DFT results

crystal & functional & ΔE vs. initial structure [eV] \\
\hline
Si: silicon with 1 B, 1 P and 1 H added, and 1 Si removed, in charge state +1, structure 575b39 & PBEsol & -1.13 \\